First-principles data

At the LAK on r²SCAN geometries level, an O atom (bonded to 4 Ga; 3.39 Å from the defect) at an O vacancy (charge 0; the missing O was bonded to 2 In and 1 Ga; nearest metals Ga at 1.6 Å, In at 1.7 Å, In at 2.7 Å, In at 2.9 Å and Ga at 3.4 Å) in amorphous In-Ga-O with In:Ga = 1:2 (remark: such values missed their lab check; a learned potential made the glass) shows a quadrupole coupling C_Q of ¹⁷O of 2.13 MHz.